DFT results

DFT-PBE run on Y2Al3In3N8 (R-3m) finished: reciprocal of the direction-averaged inverse hole effective mass = 0.749 m0
PBEsol+D3 run on ordered BeTe0.5Se0.5 (P-4m2, No. 115) finished: reciprocal of the direction-averaged inverse hole effective mass = 0.295 m0
DFT-PBE run on AlAsO4 (aluminum orthoarsenate) (I-4, No. 82) (remark: doubtful) finished: reciprocal of the direction-averaged inverse hole effective mass = 6.223 m0
DFT (LDA) run on Mo2WSe3Te3 (Cm, No. 8) finished: reciprocal of the direction-averaged inverse hole effective mass = 1.325 m0
DFT-PBEsol run on ordered CuGa0.5Al0.5O2 (Pnnm, No. 58) (remark: doubtful) finished: reciprocal of the direction-averaged inverse hole effective mass = 3.993 m0
DFT (LDA) run on SnO (tin(II) oxide) (Pmn21, No. 31), atomically thin sheet, 2-layer-thick film (remark: doubtful: this method may have relaxed the cell to another structure than the given one) finished: reciprocal of the direction-averaged inverse hole effective mass = 3.810 m0
WC run on zinc indium gallium telluride (ZnInGaTe4) (I-4, No. 82) finished: reciprocal of the direction-averaged inverse hole effective mass = 0.181 m0
DFT-PBE run on YNbO4 (yttrium orthoniobate) (P21, No. 4) finished: reciprocal of the direction-averaged inverse hole effective mass = 1.798 m0
DFT-PBE run on AgInI4 (P2/m) finished: reciprocal of the direction-averaged inverse hole effective mass = 0.834 m0
rev-vdW-DF2 run on ordered WSe0.5Te1.5 (C2/m, No. 12) finished: reciprocal of the direction-averaged inverse hole effective mass = 1.619 m0
PBE+D4 run on ordered ZnSe0.375S0.125Te0.5 (I-4m2, No. 119) finished: reciprocal of the direction-averaged inverse hole effective mass = 0.202 m0, excess enthalpy over a mechanical mixture of P-4m2 Zn2SeTe and P-4m2 Zn2STe = 2.270 meV atom⁻¹
DFT-PBE run on ScGaP2O8 (P-4) (remark: doubtful) finished: reciprocal of the direction-averaged inverse hole effective mass = 5.765 m0
DFT-PBEsol run on NaLi3B4O8 (P1) (remark: doubtful) finished: reciprocal of the direction-averaged inverse hole effective mass = 2.694 m0
DFT (r2SCAN) run on Na2TaNbO6 (R3) (remark: doubtful) finished: reciprocal of the direction-averaged inverse hole effective mass = 4.045 m0
DFT-PBE run on Sc4AlInN6 (Cmmm) (remark: doubtful) finished: reciprocal of the direction-averaged inverse hole effective mass = 0.367 m0
AM05 run on ordered In0.5Ga0.5AlO3 (Cm, No. 8) (remark: doubtful) finished: reciprocal of the direction-averaged inverse hole effective mass = 0.949 m0
DFT-PBE run on ordered Ta0.5Nb0.5VO5 (Amm2, No. 38) (remark: doubtful) finished: reciprocal of the direction-averaged inverse hole effective mass = 1.788 m0
GFN1-xTB (tight binding) run on ordered Hf0.125Zr0.125Ti0.75O2 (Pmmm, No. 47) finished: reciprocal of the direction-averaged inverse hole effective mass = 0.832 m0, maximum zone-centre phonon frequency ω_max of the modelled cell = 687.6 cm⁻¹
GLLB-SC run on ZrSn2S6 (C2/m) finished: reciprocal of the direction-averaged inverse hole effective mass = 1.330 m0
DFT-PBEsol run on ScLaBiFeO6 (R3, No. 146) (remark: not the ground state; doubtful) finished: reciprocal of the direction-averaged inverse hole effective mass = 3.285 m0, excess enthalpy over a mechanical mixture of R3 ScBi2FeO6 and R3 ScLa2FeO6 = 4.599 meV atom⁻¹
PBE+D3(BJ) run on NbSe2Br2 (P-1), sheet, 1 layer (remark: doubtful) finished: reciprocal of the direction-averaged inverse hole effective mass = 3.223 m0
PBE+D3(BJ) run on ordered MoSe1.25S0.75 (Cm, No. 8), atomically thin sheet, 1-layer finished: reciprocal of the direction-averaged inverse hole effective mass = 0.643 m0
r²SCAN+D4 run on NaBiSSe (R3m) (remark: doubtful) finished: reciprocal of the direction-averaged inverse hole effective mass = 0.772 m0
DFT (LDA) run on ordered Hf0.5Zr0.5SnS4 (Pm, No. 6) finished: reciprocal of the direction-averaged inverse hole effective mass = 0.553 m0